Calculated properties

crystal & space group & case & functional & remark & result \\
\hline
bixbyite indium sesquioxide & - & Co$_{In}$ defect, ground-state structure at each charge state q & r2SCAN meta-GGA & the supercell may bias an open shell's anisotropy; not checked against measurements & minimum dE_f/dε over defect orientations for biaxial tensile strain in the (001) plane, q = -1, E$_{F}$ at the VBM 41 meV/%; upper bound over defect orientations of the formation energy change per unit tensile biaxial strain in the (001) plane, charge -1, Fermi level at VBM 45 meV/%; strain derivative of the defect formation energy for uniaxial stress along [110] (tensile strain positive), charge state -1, E$_{F}$ at the VBM, minimum over defect orientations 14 meV/%; max. dE_f/dε over orientations (uniaxial stress ∥ [110], tensile ε > 0, q = -1, E$_{F}$ = E$_{VBM}$) 18 meV/% \\
neutral complex [Cu(C$_{2}$HO$_{4}$)(H$_{2}$O)$_{2}$] in water & - & roughly seesaw, singlet, ligand bound by 2 carboxyl O, protonated at carboxyl O; ligand, in any protonation state: oxalate & B3LYP-D4/C-PCM with no outer waters & - & highest normal-mode frequency (harmonic) 3836 cm-1 \\
free-standing ZrO$_{2}$ slab (parent phase: polar orthorhombic Pca21, orientation: (001), cation layers: 6) & - & 1 O²⁻ relocated to the positive face from the negative face for every 53 Å², 1 by 2 surface cell, polar direction parallel to c & r2SCAN on r2SCAN+rVV10 geometries & not checked against measurements; rough, as the bare film leaves this phase & energy of the modified slab minus that of the bare slab, per pair of charges added to the faces 1.860 eV \\
CuAl2 & I4/mcm & Li on Al's site & r2SCAN meta-GGA & not checked against measurements & E$_{sol}$(Li), μ_Li = E$_{bulk}$(Li), μ_Al = E$_{bulk}$(Al) 0.04 eV \\